DFT results

With r2SCAN, we obtain for Cl on O's site in amorphous In-Ga-Zn oxide (In:Ga:Zn = 5:1:3) (charge +1, as a chloride ion, with Cl bonded to Ga at 2.40 Å, In at 2.53 Å, In at 2.54 Å, In at 2.56 Å) (remark: a learned potential made the glass) a highest harmonic frequency from a partial Hessian of the defect atoms only of 325 cm-1 and an atoms-in-molecules (AIM) charge on that chlorine atom of -0.64 e. Calculations on a Ga atom (bonded to 4 O at 1.81 to 1.87 Å) in a-InGaZnO4 at a low density of 4.75 g/cm³ (quenched sample no. 2, free of defects) with HSE06 on r2SCAN geometries (remark: such values missed their lab check; a learned potential made the glass) yield a nuclear quadrupole coupling constant C_Q of ⁷¹Ga of 15.9 MHz. Calculations on tetragonal strontium silver germanide (SrAg2Ge2) (I4/mmm, #139) with r2SCAN + SOC (remark: not checked against measurements) yield a combined area of the spin-up and spin-down Fermi surfaces of 19.2 Å⁻², an average Fermi velocity of 9.10 ×10⁵ m/s and a DOS at EF of 0.291 states/(eV atom). Calculations on a surface O atom (bonded to O and 2 Hf; 1.5 Å below the adsorbate-free surface's top heavy atom; one of 2 alike) beside reacted XeF2 (split into Xe (on Hf) and 2 × F (on Hf)) on clean monoclinic HfO2(-111) surface (adsorbed at a surface density of 0.76 × 10¹⁴ per cm²) with r2SCAN ΔSCF on r2SCAN+rVV10 geometries (remark: its lab check passed, but had no case like this; other products may be lower) yield an initial-state term of ΔEB(O 1s) relative to the substrate line of 1.57 eV. Calculations on AlCl3 on α-cristobalite SiO2 (101) with 4.9 Si-H groups per square nanometre (molecularly adsorbed at 0.61 per nm²) with r2SCAN+rVV10 yield a Bader net charge on the adsorbed molecule or its fragments of 0.01 e and a shift in the local vacuum level above the surface upon adsorption of 0.74 eV. Calculations on the reaction Si-H* + Hf(MeCp)2Me(OMe) → Si-Hf(MeCp)2Me* + MeOH (Hf(MeCp)2Me(OMe) = methoxo(methyl)bis(methylcyclopentadienyl)hafnium) on Si(100)-(2×1) with two H per dimer, one on each dimer atom (1.18 nm² surface unit cell, gas-phase pressure of 10 Pa) with transition-state theory on optB88-vdW//r2SCAN+rVV10 (remark: r2SCAN+rVV10 missed its lab check on sticking probabilities; a lower path may exist; the saddle may be that of another motion; with estimated vibrations) yield a common logarithm of the net per-site reaction rate in s⁻¹ at 150 °C, competition from other reactions ignored of -11.9, a common logarithm of the net per-site reaction rate in s⁻¹ at 250 °C, competition from other reactions ignored of -10.2, a common logarithm of the net per-site reaction rate in s⁻¹ at 350 °C, competition from other reactions ignored of -9.1 and a common logarithm of the net per-site reaction rate in s⁻¹ at 450 °C, competition from other reactions ignored of -8.3. With optB88-vdW//rev-vdW-DF2, we obtain for atomic Cl adsorbed on Ru(0001) precovered with 15.7 Si per nm² (1.02 nm² cell) (remark: the same calculation in rev-vdW-DF2 missed its lab check on clean surfaces; the layer is metastable) a chemisorption or physisorption energy (negative if bound) of -3.04 eV and a shift in adsorption energy vs. the clean surface (positive if weaker) of 0.90 eV. Calculations on F_O in amorphous In-Ga oxide (In:Ga = 2:1) (O site with Ga–O = 1.85 Å and In–O = 2.07, 2.11 Å before defect formation, EF = E_CBM, chemical potentials from ½F2 and ½O2) with HSE06 (relaxed in HSE06) (remark: a learned potential made the glass; not checked against measurements; one site in one model; may include the glass's own relaxation) yield an energy required to form the defect in charge state +1 of -0.79 eV and an energy required to form the defect in charge state -1 of 1.41 eV. With r2SCAN+rVV10//rev-vdW-DF2, we obtain for the surface reaction Mo(OH)(ads) + H(ads) → Mo(ads) + H2O(ads) on Mo(321) (remark: this method puts whole depositions too far uphill) a reaction energy at infinite separation of the adsorbed species of 1.71 eV. With PBEsol, we obtain for perovskite-phase SrTiO3 with Hf occupying 7 of the Ti sites in 8 formula units (single quasirandom supercell, fully relaxed at zero pressure, P-1 phase, pseudocubic lattice parameters a ≤ b ≤ c) (remark: the same calculation in PBEsol on the r2SCAN+rVV10 structure missed its lab check) an ε∞ along a of 4.62, an ion-clamped dielectric constant along b of 4.64 and a cc component of the high-frequency dielectric tensor ε∞ of 4.65. Calculations on the aqueous conversion of [Fe(C6H6O7)(H2O)4]⁺ (octahedral, sextet, ligand bound by 1 alcohol O and 1 carboxyl O, protonated at carboxyl O ×2) to [Fe(C6H6O7)(H2O)3]⁺ (octahedral, sextet, ligand bound by 1 alcohol O and 2 carboxyl O, protonated at carboxyl O ×2) (balanced by liquid water; ligand, in any protonation state: citrate) with PBE0-D3(BJ)/SMD//B3LYP-D4 with no outer waters (remark: not checked against measurements) yield a standard Gibbs energy difference (products − reactants) at 25 °C of -1.1 kJ/mol. With r2SCAN molecular dynamics, we obtain for one impact of a neutral 5 eV Ar atom on (0001) graphite surface (θi = 60° from the normal, impact parameters b1 = 1.62 Å and b2 = 0.99 Å (both top-layer C), Ts = 0 K) (remark: the total energy wasn't well conserved; the error in the total energy is over a tenth of the energy lost; one trajectory, not a mean) a residual kinetic energy of the retained atoms when the run ends at 239 fs of 1.00 eV, a ΔE_pot at end of run (239 fs) of 0.10 eV and an energy dissipated by the damping representing the surrounding solid by the end of the 239 fs run of 0.35 eV. Calculations on Co migration by the vacancy mechanism in VN (P-6m2) (on V's site, paired with a vacancy of V) with RPBE on r2SCAN geometries (remark: the same calculation in r2SCAN missed its lab check) yield an activation energy for diffusion with a frozen-in vacancy concentration of 1.86 eV. With LDA, we obtain for perovskite CaTiO3 with 1 La for Ca and 1 Al for Ti in 8 formula units (one quasi-random cell, stress-free, space group P1, pseudocubic axes a ≤ b ≤ c) (remark: not checked against measurements; includes local shifts around the defects) a site-averaged Ti polar displacement δa of 0.003 angstrom, a mean Ti polar displacement along the b axis of 0.003 angstrom, a site-averaged Ti polar displacement δc of 0.006 angstrom and an ionic contribution to the polarization based on formal charges of 0.9 μC cm⁻². With PBEsol, we obtain for H_i in m-zirconia (in the lowest-energy configuration along its migration path) (remark: a rival form or path lies close; not checked against measurements) a relaxation volume of the defect with charge +1, electron chemical potential at the VBM of -1.1 Å3 and a charge-state +1 relaxation volume, Fermi level pinned to the conduction band edge of -0.1 Å3. With PBEsol, we obtain for polar Pca2₁ ZrO2 containing Zn on 3.12% of cation sites together with compensating O-site vacancies on 1.56% of O sites (film orientation (111), biaxial strain 0%, alloy model: one Zr31ZnO63 SQS, domain state: single, tensor axes: 1 = long axis, 3 = P direction from the fluorite reference) (remark: not checked against measurements) an effective d33 of a film clamped by its substrate, along the film normal of -2.04 pm/V.